## Cu3AuGe (Cmcm)
r2SCAN results
Ge 4p PDOS per atom integrated over occupied states: 3.4
occupied Ge 4p band center relative to the Fermi level: -4.29 eV

## Au₃InY (Pmmn, orthorhombic)
r2SCAN results
Y 4d PDOS per atom integrated over occupied states: 2.1
occupied Y 4d band center relative to the Fermi level: -3.00 eV
Au 5d PDOS per atom integrated over occupied states: 9.6
occupied Au 5d band center relative to the Fermi level: -4.89 eV
In 5s PDOS per atom integrated over occupied states: 1.3
occupied In 5s band center relative to the Fermi level: -5.96 eV

## FeSn4 (I4/mmm)
r2SCAN results
Fe 3d PDOS per atom integrated over occupied states: 6.9
occupied Fe 3d band center relative to the Fermi level: -2.18 eV
Sn 5s PDOS per atom integrated over occupied states: 1.5
occupied Sn 5s band center relative to the Fermi level: -7.38 eV
Sn 5p PDOS per atom integrated over occupied states: 2.6
occupied Sn 5p band center relative to the Fermi level: -3.35 eV

## Sc₂Te₆Tl₃Y (C2/m, monoclinic)
r2SCAN+rVV10 results
Tl 6s PDOS per atom integrated over occupied states: 1.9
band center ε_6s − E_VBM of occupied Tl states: -5.75 eV
Tl 6p PDOS per atom integrated over occupied states: 1.0
Y 4d PDOS per atom integrated over occupied states: 1.9
Sc 3d PDOS per atom integrated over occupied states: 1.7
band center ε_3d − E_VBM of occupied Sc states: -2.93 eV

## In₂La₃Pd₂RhSn (Amm2, orthorhombic)
r2SCAN results
Sn 5s PDOS per atom integrated over occupied states: 1.3
occupied Sn 5s band center relative to the Fermi level: -7.56 eV
Sn 5p PDOS per atom integrated over occupied states: 2.7
occupied Sn 5p band center relative to the Fermi level: -2.50 eV

## BiRh₄Sb₃Sr₂ (P4̄m2, tetragonal)
r2SCAN results
Sb 5s PDOS per atom integrated over occupied states: 1.6
occupied Sb 5s band center relative to the Fermi level: -10.07 eV
Sb 5p PDOS per atom integrated over occupied states: 3.6
occupied Sb 5p band center relative to the Fermi level: -3.67 eV

## Ga₄LaNi₃ (P4/mmm, tetragonal)
r2SCAN results
La 5d PDOS per atom integrated over occupied states: 2.3
occupied La 5d band center relative to the Fermi level: -2.49 eV
La 4f PDOS per atom integrated over occupied states: 0.2
occupied La 4f band center relative to the Fermi level: -1.63 eV
Ni 3d PDOS per atom integrated over occupied states: 8.9
occupied Ni 3d band center relative to the Fermi level: -1.92 eV

## C₈H₁₃NO₅S (Cmc2₁, orthorhombic)
r2SCAN+rVV10 results
C 2p PDOS per atom integrated over occupied states: 2.5
band center ε_2p − E_VBM of occupied C states: -6.12 eV
H 1s PDOS per atom integrated over occupied states: 0.6
band center ε_1s − E_VBM of occupied H states: -5.89 eV
O 2p PDOS per atom integrated over occupied states: 4.5
band center ε_2p − E_VBM of occupied O states: -4.51 eV

## Ca₅Ge₂Sb₂ (Cmce, orthorhombic)
r2SCAN+rVV10 results
Sb 5p PDOS per atom integrated over occupied states: 4.8
occupied Sb 5p band center relative to the Fermi level: -1.59 eV

## Sn4SiSe6 (Cc)
r2SCAN+rVV10 results
Sn 5s PDOS per atom integrated over occupied states: 1.9
band center ε_5s − E_VBM of occupied Sn states: -5.91 eV
Sn 5p PDOS per atom integrated over occupied states: 1.8
Si 3p PDOS per atom integrated over occupied states: 2.3
Se 4p PDOS per atom integrated over occupied states: 4.5
band center ε_4p − E_VBM of occupied Se states: -3.02 eV

## EuOF (R-3m)
r2SCAN results
F 2p PDOS per atom integrated over occupied states: 5.5
band center ε_2p − E_VBM of occupied F states: -4.56 eV

## CrHfNaS₄ (P2/m, monoclinic)
r2SCAN results
Cr 3d PDOS per atom integrated over occupied states: 4.7
band center ε_3d − E_VBM of occupied Cr states: -2.01 eV
Hf 5d PDOS per atom integrated over occupied states: 2.6
S 3p PDOS per atom integrated over occupied states: 4.7
band center ε_3p − E_VBM of occupied S states: -2.55 eV

## Mn₃SnZr₂ (P6₃/mmc, hexagonal)
r2SCAN results
Sn 5p PDOS per atom integrated over occupied states: 3.4
occupied Sn 5p band center relative to the Fermi level: -3.27 eV

## AlIrMnTa (F4̄3m, cubic)
r2SCAN results
Ta 5d PDOS per atom integrated over occupied states: 3.9
band center ε_5d − E_VBM of occupied Ta states: -3.53 eV
Mn 3d PDOS per atom integrated over occupied states: 6.1
band center ε_3d − E_VBM of occupied Mn states: -1.32 eV
Ir 5d PDOS per atom integrated over occupied states: 7.9
band center ε_5d − E_VBM of occupied Ir states: -4.14 eV

## In₄LaScY₂ (R3̄m, rhombohedral)
r2SCAN results
Sc 3d PDOS per atom integrated over occupied states: 1.8
occupied Sc 3d band center relative to the Fermi level: -1.46 eV
In 5s PDOS per atom integrated over occupied states: 1.2
occupied In 5s band center relative to the Fermi level: -5.74 eV
In 5p PDOS per atom integrated over occupied states: 2.2
occupied In 5p band center relative to the Fermi level: -2.10 eV

## Ba₂Bi₃Mg (Pnma, orthorhombic)
r2SCAN+rVV10 results
Ba 5p PDOS per atom integrated over occupied states: 6.0
occupied Ba 5p band center relative to the Fermi level: -13.85 eV
Bi 6s PDOS per atom integrated over occupied states: 1.8
occupied Bi 6s band center relative to the Fermi level: -10.43 eV
Bi 6p PDOS per atom integrated over occupied states: 4.3
occupied Bi 6p band center relative to the Fermi level: -1.92 eV

## Rh₃Sc₅ (Cmmm, orthorhombic)
r2SCAN results
Sc 3d PDOS per atom integrated over occupied states: 1.8
occupied Sc 3d band center relative to the Fermi level: -2.07 eV
Rh 4d PDOS per atom integrated over occupied states: 8.4
occupied Rh 4d band center relative to the Fermi level: -2.75 eV

## LaRhTe (P6₃/mmc, hexagonal)
r2SCAN results
Te 5s PDOS per atom integrated over occupied states: 1.5
occupied Te 5s band center relative to the Fermi level: -12.59 eV
Te 5p PDOS per atom integrated over occupied states: 4.2
occupied Te 5p band center relative to the Fermi level: -4.50 eV

## SrBi6O4(PO4)4 (P-1)
r2SCAN results
Bi 6s PDOS per atom integrated over occupied states: 1.8
band center ε_6s − E_VBM of occupied Bi states: -7.79 eV
Bi 6p PDOS per atom integrated over occupied states: 1.3
band center ε_6p − E_VBM of occupied Bi states: -3.62 eV
P 3p PDOS per atom integrated over occupied states: 1.0
band center ε_3p − E_VBM of occupied P states: -4.96 eV

## C7H8ClNO6 (P-1)
r2SCAN+rVV10 results
C 2p PDOS per atom integrated over occupied states: 2.7
band center ε_2p − E_VBM of occupied C states: -4.17 eV
H 1s PDOS per atom integrated over occupied states: 0.6
band center ε_1s − E_VBM of occupied H states: -6.06 eV
O 2p PDOS per atom integrated over occupied states: 4.7
band center ε_2p − E_VBM of occupied O states: -3.19 eV

## UMn2 (Fd-3m)
r2SCAN results
U 6d PDOS per atom integrated over occupied states: 3.2
occupied U 6d band center relative to the Fermi level: -2.49 eV
U 5f PDOS per atom integrated over occupied states: 3.0
occupied U 5f band center relative to the Fermi level: -0.80 eV
Mn 3d PDOS per atom integrated over occupied states: 5.7
occupied Mn 3d band center relative to the Fermi level: -2.22 eV

## barium bismuth tantalate (I4/mmm, tetragonal)
r2SCAN results
Ba 5p PDOS per atom integrated over occupied states: 5.9
band center ε_5p − E_VBM of occupied Ba states: -10.03 eV
Bi 6s PDOS per atom integrated over occupied states: 1.8
band center ε_6s − E_VBM of occupied Bi states: -8.85 eV
Bi 6p PDOS per atom integrated over occupied states: 1.3
band center ε_6p − E_VBM of occupied Bi states: -3.74 eV

## BaPdSrZn (R3m, rhombohedral)
r2SCAN+rVV10 results
Ba 5p PDOS per atom integrated over occupied states: 6.0
occupied Ba 5p band center relative to the Fermi level: -14.36 eV
Pd 4d PDOS per atom integrated over occupied states: 9.7
occupied Pd 4d band center relative to the Fermi level: -3.11 eV
Zn 3d PDOS per atom integrated over occupied states: 10
occupied Zn 3d band center relative to the Fermi level: -7.52 eV

## CuF₂O₃W (P2₁/m, monoclinic)
r2SCAN results
F 2p PDOS per atom integrated over occupied states: 5.6
band center ε_2p − E_VBM of occupied F states: -3.63 eV

## In₁₀Pb₆S₂₁ (C2/m, monoclinic)
r2SCAN results
Pb 6s PDOS per atom integrated over occupied states: 1.9
band center ε_6s − E_VBM of occupied Pb states: -6.93 eV
Pb 6p PDOS per atom integrated over occupied states: 1.5
In 5s PDOS per atom integrated over occupied states: 0.9
band center ε_5s − E_VBM of occupied In states: -6.08 eV
In 5p PDOS per atom integrated over occupied states: 1.5

## AgF₆PdRb₂ (Fm3̄m, cubic)
r2SCAN results
F 2p PDOS per atom integrated over occupied states: 5.7
occupied F 2p band center relative to the Fermi level: -4.52 eV

## FrI₅Na₄ (C2/m, monoclinic)
r2SCAN+rVV10 results
I 5p PDOS per atom integrated over occupied states: 5.7
band center ε_5p − E_VBM of occupied I states: -0.83 eV

## BSc₆Te₅ (C2/m, monoclinic)
r2SCAN results
Sc 3d PDOS per atom integrated over occupied states: 1.8
occupied Sc 3d band center relative to the Fermi level: -2.47 eV
B 2p PDOS per atom integrated over occupied states: 2.9
occupied B 2p band center relative to the Fermi level: -1.77 eV
Te 5s PDOS per atom integrated over occupied states: 1.7
occupied Te 5s band center relative to the Fermi level: -12.23 eV

## Co₆Ga₅Mg (Immm, orthorhombic)
r2SCAN results
Co 3d PDOS per atom integrated over occupied states: 8.0
occupied Co 3d band center relative to the Fermi level: -1.80 eV
Ga 4s PDOS per atom integrated over occupied states: 1.1
occupied Ga 4s band center relative to the Fermi level: -7.57 eV
Ga 4p PDOS per atom integrated over occupied states: 2.5
occupied Ga 4p band center relative to the Fermi level: -4.27 eV

## CS₃Se₃Y₈ (R3̄m, rhombohedral)
r2SCAN results
Y 4d PDOS per atom integrated over occupied states: 2.1
C 2p PDOS per atom integrated over occupied states: 3.3
occupied C 2p band center relative to the Fermi level: -2.59 eV
Se 4p PDOS per atom integrated over occupied states: 4.6
occupied Se 4p band center relative to the Fermi level: -4.86 eV
S 3p PDOS per atom integrated over occupied states: 4.6

## LaO₁₂Sb₅ (R3̄m, rhombohedral)
r2SCAN results
Sb 5p PDOS per atom integrated over occupied states: 1.2
band center ε_5p − E_VBM of occupied Sb states: -3.76 eV
O 2p PDOS per atom integrated over occupied states: 5.0
band center ε_2p − E_VBM of occupied O states: -2.29 eV

## Cs3KCd2Sn2 (Pm)
r2SCAN results
Sn 5s PDOS per atom integrated over occupied states: 1.7
band center ε_5s − E_VBM of occupied Sn states: -6.19 eV
Sn 5p PDOS per atom integrated over occupied states: 3.9
band center ε_5p − E_VBM of occupied Sn states: -0.90 eV